Computed values

monoclinic ZrO2, N–Sr defect pair (N_O–Sr_Zr), charge state -1, 3-fold coordinated O site, C1 symmetry by RPBE at r2SCAN's lattice → bond length r(N–O) in the defect centre 1.526 Å
anatase (TiO2), Al–N defect pair (Al_Ti–N_O), charge state +1, C1 symmetry, close to Cs by HSE06 at r2SCAN's lattice → bond length r(N–O) in the defect centre 1.323 Å, average distance between the defect Al atom and 2 neighboring O atoms 1.778 Å
bixbyite In2O3 (Ia-3), Ga on In's site next to N on O's site, charge +3, C1 symmetry by r2SCAN meta-GGA → bond length r(N–O) in the defect centre 1.253 Å, total spin moment m_spin 2 μB
bare cubic TaN(100), distorted, N atom (bonded to O, and to Ta of the surface) of intact adsorbed NO, coverage 0.65 per nm² by r2SCAN+rVV10 (remark: the thin slab distorts; the surface is metastable, as it has a lower form; a bond of the surface opens) → nitrogen–oxygen bond length 1.36 Å, interatomic distance of the N-Ta bond (adsorbate to substrate) 1.83 Å, z coordinate relative to the highest non-hydrogen atom of the slab without adsorbate 1.4 Å